Calculated properties

With HSE06, we obtain for Al2W5 [R-3m] a calculated E_gap of 0.00 eV.
Calculations on K2MnF2Cl4 [I4/mmm] with HSE06 yield a D_calc of 2.410 g cm⁻³, an average nearest-neighbour interatomic distance of 2.352 Å, a cell length a of 6.869 Å, a lattice parameter c of 9.139 Å and a mean separation ⟨d⟩ between potassium and its 12 closest neighbors of 3.382 Å.
With r2SCAN, we obtain for Hf₄CN₃ [No. 123] a DOS within ~0.2 eV of EF of 0.260 states/eV per atom.
Calculations on Nb₂Mo₂CN₃ [No. 10] with r2SCAN yield a λe-ph of 0.226 and an electron mean free path (EMFP) at room temperature of 11.06 nm.
Calculations on WMo7 [I4/mmm] with EAM (force field) yield a bulk modulus B0 of 280 GPa.
With r2SCAN, we obtain for CoBiSe [No. 31] (on the lattice of CoBiTe) a lowest Γ-point phonon frequency excluding acoustic modes (imaginary reported as negative) of 76.06 cm^-1.
With PBEsol, we obtain for SrHgC₂O₆ [No. 148] a lowest Γ-point phonon frequency excluding acoustic modes (imaginary reported as negative) of 39.36 cm^-1, an average ε∞ of 3.435, a direction-averaged n(0) of 1.853 and a Δn (ne − no) of -0.298.
Calculations on ordered CdNSe₁.₅S₁.₅ [No. 1] with HSE06+D3(BJ) yield a DOS within ~0.4 eV of EF of 0.133 states/eV per atom and an alloy formation enthalpy from the R3̄ parent compounds CdNSe₃ and CdNS₃ of -2.210 meV/atom.
With LDA, we obtain for Zr₂VB₄ [No. 71] (+2.4% biaxial strain in the (001) plane) a DOS within ~0.2 eV of EF of 0.468 states/eV per atom, a total energy per atom referenced to zero strain of 15.54 meV/atom and a mean biaxial stress (tension positive) of 9.711 GPa.
With AM05, we obtain for Pd₂CuSn₄ [No. 166] (+5.4% shear strain between [0001] and [1-100]) a calculated E_gap of 0.00 eV.
Calculations on Cu₃Zn₅ [No. 65] with PBEsol (remark: without LO-TO splitting) yield an ω_max(Γ) of 224 cm^-1.
Calculations on NbAu [Pmma] (on the lattice of NbPt) with r2SCAN (remark: doubtful) yield an average band velocity magnitude at EF of 4.625 10⁵ m/s.
With MACE-MPA-0 (machine-learned potential), we obtain for Ti₄AuC₂S [No. 187] a shear modulus (VRH average) of 65.94 GPa, a VRH Young's modulus of 170.9 GPa, a C11 of 275.6 GPa, a C12 of 86.22 GPa, a C13 of 89.20 GPa and a C33 of 190.6 GPa.
Calculations on Sr₂AuAs [No. 160] with PET-MAD-S 1.6 (machine-learned potential) yield an atomic volume of 32.9 Å³ per atom.
Calculations on ordered Hf₀.₅Ti₀.₅B₂ [No. 191] (1 + 1 superlattice) with OFR2 (remark: doubtful: the average over energy may be far from the value at the Fermi level itself, and can even change the other way) yield a DOS within ~0.4 eV of EF of 0.127 states/eV per atom.
With HSE06, we obtain for KAs₄O₆Br [No. 191] a calculated E_gap of 4.23 eV.